Calculated properties

Within DFT (LDA), MgTi2 (P63/mmc) is found to have a density of states N(E) averaged over approximately E_F ± 0.2 eV of 1.930 states/eV per atom and a largest atomic spin magnetic moment of 0.000 Bohr magnetons.
rock-salt HfC (Fm-3m) was studied in DFT-PBE, where its density of states N(E) averaged over approximately E_F ± 0.2 eV equals 0.142 states/eV per atom.
Within DFT-PBEsol, Mo3Nb2 (R-3m) is found to have a density of states N(E) averaged over approximately E_F ± 0.2 eV of 0.572 states/eV per atom, a polycrystalline shear modulus in the Voigt-Reuss-Hill approximation of 95.96 GPa, a modulus of elasticity (Hill average) of 254.1 GPa, an elastic stiffness coefficient c11 of 365.0 GPa, an elastic stiffness coefficient c12 of 169.4 GPa and an elastic stiffness coefficient c13 of 190.6 GPa.
C15 LaPt2 was studied in DFT-r2SCAN, where its density of states N(E) averaged over approximately E_F ± 0.2 eV equals 0.367 states/eV per atom, its polycrystalline shear modulus in the Voigt-Reuss-Hill approximation equals 64.49 GPa, its modulus of elasticity (Hill average) equals 170.1 GPa, its elastic stiffness coefficient c11 equals 223.8 GPa, its elastic stiffness coefficient c12 equals 122.8 GPa and its elastic stiffness coefficient c44 equals 75.96 GPa.
Within DFT-PBEsol, L12 Pt3Sc (Pm-3m) is found to have a density of states N(E) averaged over approximately E_F ± 0.2 eV of 0.681 states/eV per atom, a mean Fermi speed of 3.932 10⁵ m/s, a polycrystalline shear modulus in the Voigt-Reuss-Hill approximation of 109.1 GPa, a modulus of elasticity (Hill average) of 282.3 GPa, an elastic stiffness coefficient c11 of 334.8 GPa and an elastic stiffness coefficient c12 of 174.8 GPa.
Within r2SCAN+SOC, Ge4NbTa2Ti (I-4m2) is found to have a density of states N(E) averaged over approximately E_F ± 0.2 eV of 0.617 states/eV per atom.
Within RPBE, Ag2IrPt (P4/mmm) is found to have a density of states N(E) averaged over approximately E_F ± 0.2 eV of 1.044 states/eV per atom, a mean Fermi speed of 3.878 10⁵ m/s, a degree of spin polarisation around E_F of -22.03 % and a largest atomic spin magnetic moment of 0.685 Bohr magnetons.
CrB-type calcium monosilicide (Cmcm) was studied in BLYP, where its density of states N(E) averaged over approximately E_F ± 0.2 eV equals 0.409 states/eV per atom.